DFT results

BaHgO2 (No. 166) was studied in DFT-r2SCAN, where its theoretical band gap Eg equals 2.89 eV.

Within r2SCAN+rVV10, PbMg8Zn3Te12 (No. 1) is found to have a theoretical band gap Eg of 1.80 eV.